Simulation summary

| Compound | System | Functional | Remark | Result |
|---|---|---|---|---|
| bare Ru(0001) slab | reaction Ru(tmm)(CO)3 → C7H5O3Ru* + H* (by C-H scission; Ru(tmm)(CO)3 = tricarbonyl(trimethylenemethane)ruthenium) at a full inhibitor layer of pyridine (bound by pyridine → pyridine*; 2.5 per nm²), 1.57 nm² cell | r2SCAN+rVV10 | an unconfirmed saddle; the inhibitors move aside, over an unknown barrier | q_B(reacting Ru, TS) from Bader charge analysis 0.13 e; q_B(reacting C, TS) from Bader charge analysis -0.39 e; q_B(reacting H, TS) from Bader charge analysis -0.04 e |
| amorphous HfO2 with 6.7 OH per nm² | reaction O-[C3H7Cl2Si]* + Hf(NMe2)4 → O-Hf(NMe2)3* + [C3H7Cl2Si]NMe2* (Hf(NMe2)4 = tetrakis(dimethylamido)hafnium) at a full inhibitor layer of trichloro(propyl)silane (bound by Si(nPr)Cl3 + H* → SiC3H7Cl2* + HCl; 2.5 per nm²), less one molecule per cell,, 1.19 nm² cell | optB88-vdW//r2SCAN+rVV10 | not checked against measurements; a higher saddle may lie on the way; an unconfirmed saddle; one patch of a glass that a learned potential made | transition-state energy relative to the separated reactants -0.54 eV; surface reaction barrier starting from the adsorbed state 0.74 eV |